the aqueous cleavage of the Si-O bond of SiH-O at a corner of the cage Si4O6, whose other corners bear H (a cluster model of hydrogen silsesquioxane) by OH⁻ (3 additional explicit water molecules, 1 M etchant, associative mechanism) was studied in r2SCAN-D4/SMD//B3LYP-D4 (remark: this method missed its lab check; the change with temperature is unreliable; rough, as its top isn't a saddle), where its log₁₀(k_TST/s⁻¹) per bond (80 °C, [etchant] = 1 M) equals 5.3. Within harmonic transition-state theory on RPBE//rev-vdW-DF2, the conversion of adsorbed CHNC(CH3)NC and adsorbed oxygen into adsorbed CNC(CH3)NC and adsorbed OH on Ru(10-15) is found to have a log10 of the forward rate constant in site⁻¹ s⁻¹ at 200 °C and unit coverages of 0.9, a log10 of the forward rate constant in site⁻¹ s⁻¹ at 300 °C and unit coverages of 3.2, a log10 of the forward rate constant in site⁻¹ s⁻¹ at 400 °C and unit coverages of 4.9 and a log10 of the site-normalized backward rate constant in s⁻¹ at unit coverages, 300 °C of 0.3. A Zn atom (bonded to 5 O at 2.02 to 2.12 Å) in amorphous 5:1:6 indium-gallium-zinc oxide (quenched, defect-free, sample ID 3) was studied in r2SCAN with semicore states (remark: such values missed their lab check; a learned potential made the glass), where its C_Q(⁶⁷Zn) equals 12.2 MHz. the Pt(111)/w-GaN(0001)/Pt(111) capacitor in short circuit (single-domain film of 8 cation layers, abrupt interfaces, fcc-Pt coherently strained to the film) was studied in r2SCAN+rVV10 (remark: not checked against measurements), where its E_⊥ in the film (normal to the film plane, negative if opposing P) equals 0.6 MV/cm. Within ωB97M-V//ωB97X-D3(BJ), gaseous OBr2 (name: oxygen dibromide) is found to have a Br 4p character of the added electron's orbital in the geometry-optimised anion of 90 %, an O 2p character of the added electron's orbital in the geometry-optimised anion of 8 % and a root-mean-square orbital radius r_rms of the excess electron (relaxed anion) of 1.5 Å. Within harmonic transition-state theory on optB88-vdW//rev-vdW-DF2, the reaction Al(CH3CH(CH2)CH3)* → Al* + CH3CH(CH2)CH3* on Al/Sc-terminated Al3Sc(111) precovered with 13.8 Al per nm² (1.16 nm² cell) (remark: the same calculation in rev-vdW-DF2 missed its lab check on clean surfaces' barriers) is found to have a log10 k_fwd (s⁻¹) at 200 °C of 4.0, a log10 k_fwd (s⁻¹) at 300 °C of 5.4, a log10 k_fwd (s⁻¹) at 400 °C of 6.5 and a log10 of the site-normalized backward rate constant in s⁻¹ at unit coverages, 300 °C of 8.9. Within r2SCAN+rVV10//rev-vdW-DF2, the elementary step HCHO* → HCO* + H* on the Si-terminated (011) surface of IrSi (axes b < a < c) (remark: not checked against measurements) is found to have a reaction energy at infinite separation of the adsorbed species of 0.04 eV. V_O defect in a stack of m-ZrO2(010) sandwiched between TiN(001) electrodes, with added O at an areal density of 5.5 nm⁻² (interface 1, m-ZrO2 side, 9.3 Å from the electrode's surface plane, site bonded to 3 Zr, 9.2×10¹³ /cm²) was studied in LAK (remark: one site in one model; another charge is nearly as low), where its q at E_F of the electrode equals 1 e and its ΔN_Bader of the electrode due to the defect (positive for electrons gained) equals 0.37. The reaction O-[C3H9Si]* + Hf(MeCp)2Me(OMe) → O-Hf(MeCp)2(OMe)* + [C3H9Si]Me (Hf(MeCp)2Me(OMe) = methoxo(methyl)bis(methylcyclopentadienyl)hafnium) at a full inhibitor layer of (dimethylamino)trimethylsilane (bound by SiMe3(NMe2) + H* → SiC3H9* + C2H7N; 2.5 per nm²) on amorphous HfO2 surface with an OH density of 6.7 nm⁻² (in-plane cell area 1.19 nm²) was studied in HSE06-D3(BJ)//r2SCAN+rVV10 (remark: not checked against measurements; a higher saddle may lie on the way; a spectator ligand has slipped on or left its metal; an unconfirmed saddle; one patch of a glass that a learned potential made), where its transition-state energy referenced to the reactants at infinite separation equals 2.78 eV and its E_TS − E_IS, with the adsorbed state as initial state (IS) equals 3.72 eV. F adatom on Cl-terminated Ge(111) (one Cl per top-layer Ge atom) (at an adsorbate coverage of 0.80 per square nanometre) was studied in r2SCAN+rVV10 (remark: not checked against measurements; the gap nearly closes, so it's sensitive to the cell and method), where its E_ads (negative for stable adsorption) equals -2.59 eV and its adsorption energy with respect to 1/2 F2(g) equals -1.73 eV. Within PBEsol, SrTiO3 (perovskite, 8 f.u. cell, 4 Ca in place of Sr) (one quasi-random cell, (001) film at -2% biaxial strain, space group P42mc, pseudocubic axes a ≤ b, single domain at 0 K and fixed strain) (remark: the same calculation in r2SCAN+rVV10 missed its lab check; the perovskite cell's tilts and polarity may come from its cation order; for one orientation of the dopants; the cell is polar, so this may be a frozen ferroelectric's response; omits the quantum motion that keeps real SrTiO3 non-polar) is found to have a secant permittivity along the film normal between ±1 MV/cm of 34.0, a change in out-of-plane polarization from 0 to 1 MV/cm, for the stiffer sign of the field of 2.89 μC cm⁻² and an energy density ∫E dP on charging to 1 MV/cm in the stiffer of the two out-of-plane directions of 1.43 J/cm³. Within LAK, pyrite-type rhodium diselenide (after r2SCAN structural relaxation) is found to have an average Fermi velocity of 4.02 ×10⁵ m/s.